First-principles data

* InAl$_{2}$F$_{9}$ [P321]: Boltzmann equation in r2SCAN relative coherence contribution to the lattice thermal conductivity at 300 K (BTE, r2SCAN) 12.26 %, κ$_{ph}$ anisotropy ratio (max/min, 300 K, r2SCAN-BTE) 1.60, 300 K lattice thermal conductivity (LTC) in the lowest-κ direction from r2SCAN Boltzmann transport calculations 3.24 W/m-K, r2SCAN Boltzmann-equation mean phonon linewidth relative to frequency at 300 K 2.53 %, Tr(κ$_{L}$)/3 at 300 K from DFT (r2SCAN) and the Boltzmann transport equation 3.90 W/m-K, average lattice thermal conductivity at 300 K for a grain size of 20 nm (r2SCAN) 2.32 W/m-K
* Cu$_{2}$V$_{2}$O$_{7}$ [P$\bar{1}$], temperature: 300, grain: 50, mass of: V, mass: 180.9: Boltzmann equation in r2SCAN+U, with V's mass set to 180.9 (remark: without scattering by spins) r2SCAN+U Boltzmann-transport lattice thermal conductivity κ$_{lat}$ at 300 K, averaged over x, y and z, with the mass of one element artificially changed 2.41 W/m-K, maximum directional κ$_{lat}$ at T = 300 K from the phonon BTE with r²SCAN+U force constants and an artificial mass for one element 3.27 W/m-K, lowest directional κ$_{L}$ at 300 K (r2SCAN+U, phonon BTE, one element's mass altered) 1.92 W/m-K, max/min anisotropy of κ$_{lat}$ at 300 K from the r2SCAN+U phonon BTE with mass substitution on one element 1.70, average κ$_{L}$ without isotope scattering at 300 K (r2SCAN+U BTE, one element's mass changed) 2.41 W/m-K, a-axis lattice thermal conductivity at 300 K (BTE, r2SCAN+U, atomic mass of one element modified) 2.92 W/m-K
* KNa$_{2}$Sb [Fm$\bar{3}$m]: r2SCAN+rVV10 mean atomic volume 28.2 Å^3/atom
* Dy3GaO6 [Cmc21]: HSE06 (remark: 4f levels left out) computed band gap 5.35 eV
* BaNb2O6 [Pbam], (010) surface: r²SCAN E$_{surf}$ 0.76 J m⁻²
* Ba$_{5}$Te$_{3}$I$_{3}$ [C2/m], (001) face: r²SCAN workfunction 2.45 eV
* rhombohedral Al$_{4}$C$_{3}$: r²SCAN r2SCAN phonon thermal conductivity in the a direction at 300 K from Boltzmann transport theory 28.53 W/m-K, phonon thermal conductivity along b at 300 K from r²SCAN Boltzmann transport calculations 28.53 W/m-K, r2SCAN BTE lattice thermal conductivity along c at 300 K 28.27 W/m-K, phonon mean free path at which the normalized cumulative κ$_{L}$ reaches 0.5 (BTE with r2SCAN, T = 300 K) 53.9 nm, direction-averaged phonon thermal conductivity of the isotopically pure crystal at 300 K from the Boltzmann transport equation with r2SCAN 28.49 W/m-K, 4ph scattering rate Γ$_{4ph}$ normalised by the total rate for heat-carrying modes at 300 K (BTE with r2SCAN force constants) 4.1 %
* Dy$_{3}$SnSe$_{2}$ [Immm]: r2SCAN+rVV10, quasi-harmonic to first order linear thermal expansivity α averaged from 300 K to 1000 K using the r2SCAN meta-GGA 11.3 ppm/°C, (∂P/∂T)_V at 300 K (r2SCAN) 2.45 MPa/K, average Grüneisen parameter at 300 K (r2SCAN) 1.55, direction-averaged linear expansion coefficient α$_{L}$(300 K) computed with the r2SCAN functional 11.0 ppm/°C
* ZnPt$_{3}$O$_{6}$ [Cmmm]: r2SCAN+rVV10 computed band gap 0.57 eV
* GaAl$_{7}$O$_{12}$ [R$\bar{3}$]: r²SCAN optical dielectric constant calculated with r2SCAN 3.16
* V$_{8}$O [P4$_{2}$/mnm]: r2SCAN+rVV10 mean atomic volume 12.3 Å^3/atom
* Sc$_{6}$As$_{5}$S [C2/m]: r²SCAN shear modulus 65 GPa, Young's modulus 159 GPa
* MgTe [F$\bar{4}$3m]: AMSET without the carriers' screening of phonons (r2SCAN's bands fitted to HSE06's, with spin-orbit coupling) fraction of electron scattering due to polar phonons in the pure crystal at 600 K 95 %, thermoelectric power factor (PF) anisotropy ratio, best/worst axis, with electron doping optimised for the best axis (AMSET, T = 600 K) 1.0, peak n-type thermoelectric power factor S²σ at 600 K along the most favorable axis, from AMSET 9.2 μW/(cm K²), electrical conductivity σ calculated with AMSET for 10¹⁹ cm⁻³ electron doping at 600 K 90 S/cm, electron mobility at n = 10¹⁹ cm⁻³ and 600 K (AMSET) 56 cm2/V·s
* M-type LuTaO4 [C2/c]: Boltzmann equation in r2SCAN relative coherence contribution to the lattice thermal conductivity at 300 K (BTE, r2SCAN) 6.81 %, κ$_{ph}$ anisotropy ratio (max/min, 300 K, r2SCAN-BTE) 1.60, lowest directional κ$_{L}$ at 300 K (r2SCAN) 4.25 W/m-K, r2SCAN Boltzmann-equation mean phonon linewidth relative to frequency at 300 K 2.25 %, Tr(κ$_{L}$)/3 at 300 K from DFT (r2SCAN) and the Boltzmann transport equation 5.76 W/m-K
* RbMg$_{4}$P$_{3}$ [P4/mmm]: AMSET without the carriers' screening of phonons (r2SCAN's bands fitted to HSE06's, with spin-orbit coupling) μ$_{n}$ at 900 K from AMSET 11 cm2/V·s, maximum n-type power factor at 900 K (AMSET) 5.4 μW/(cm K²), S (AMSET, n$_{e}$ = 10¹⁹ cm⁻³, T = 900 K) -355 μV K⁻¹, zT_max (n-type, 900 K, assumed κ$_{lat}$) 0.34, AMSET-calculated n-type mobility at 900 K along the axis with the second-highest mobility 12 cm2/V·s, Fröhlich scattering rate for electrons in the pristine material at 900 K 383.9 per ps
* Hf$_{6}$PtSb$_{2}$ [P$\bar{6}$2m]: r²SCAN mean atomic volume 21.2 Å^3/atom